| crystal | space group | functional | result |
|---|---|---|---|
| MgNpS3 | P2_1/m | r²SCAN | hole mass (at 8° from [10−1]) 0.21 m_e; hole mass (along b) 0.64 m_e; hole mass (at 10° from [101]) 0.90 m_e |
| HgTcO4F | C2/m | r²SCAN+rVV10 | hole mass (at 18° from the normal to the bc plane) 1.3 m_e; hole mass (along b) 4.7 m_e; hole mass (at 18° from c) 7.9 m_e |